Simulation summary

1. CaY2S4 (Pnma): HSE06 net magnetic moment μ 0.0 Bohr magnetons per atom